Computed values

formula; system; functional; remark; result
amorphous Zn2SiO4; reaction Zn-O + NH3 → Zn-NH2 + H-O of one molecule with one Zn-O bond, at one 2.07 Å bond picked as typical, with the attacked Zn bonded to 4 O, and the leaving O to 1 Si and 3 Zn at angles of 98°, 113° and 121° to the bond, with the molecule beside it, before it reacts; r2SCAN+rVV10; "a learned potential made the glass; other bonds change too"; "Bader charge on the attacked Zn atom 1.26 e; Bader charge on the leaving O atom -1.50 e; atoms-in-molecules (AIM) net charge of the molecule's nitrogen -1.33 e; atoms-in-molecules (AIM) net charge of the transferred hydrogen 0.48 e"
glassy InGaZnO4; reaction Zn-O + CH3OH → Zn-OCH3 + H-O of one molecule with one Zn-O bond, at one 1.97 Å bond picked for a low transition state, with the attacked Zn bonded to 4 O, and the leaving O to 2 Zn and 2 In at angles of 84°, 113° and 166° to the bond, at the transition state; r2SCAN+rVV10; "a learned potential made the glass; other bonds change too; the highest of 2 saddles; a higher saddle may lie on the way"; "Bader charge on the attacked Zn atom 1.31 e; Bader charge on the leaving O atom -1.30 e; atoms-in-molecules (AIM) net charge of the molecule's oxygen -1.24 e; atoms-in-molecules (AIM) net charge of the transferred hydrogen 0.66 e"
glassy ZnSnO3; reaction Zn-O + HF → Zn-F + H-O of one molecule with one Zn-O bond, at one 2 Å bond picked for a low transition state and for a low product, with the attacked Zn bonded to 4 O, and the leaving O to 1 Zn and 2 Sn at angles of 102° and 117° to the bond, before the molecule comes; r2SCAN+rVV10; a learned potential made the glass; "Bader charge on the attacked Zn atom 1.34 e; Bader charge on the leaving O atom -1.28 e"